{"compound": "clean Mo(110) vs. amorphous SiO2 with 4.1 OH/nm²", "system": "initial uptake of tricarbonyl(cycloheptatriene)molybdenum after the inhibitor aniline (100 Pa; a layer with a one-molecule gap in each cell wherever it stays), precursor pressure at the surface 10 Pa", "method": "transition-state theory on r2SCAN+rVV10 (no better than guessing on published processes)", "remark": "this method missed its lab check on sticking probabilities; first steps on ideal surfaces, not a film's selectivity; one patch of a glass that a learned potential made; the limits are for a further step that takes 1 s or no time; the slab has a lower form; this approach missed its lab check on selectivity; uptake on Mo(110) may be too high; uptake on SiO2 may be too low", "lower limit of log10 of the uptake rate on Mo(110) over that on SiO2 (250 °C)": 5.8, "lower limit of log10 of the uptake rate on Mo(110) over that on SiO2 (350 °C)": 5.7, "upper limit of log10 of the uptake rate on Mo(110) over that on SiO2 (250 °C)": 8.5, "upper limit of log10 of the uptake rate on Mo(110) over that on SiO2 (350 °C)": 10.0}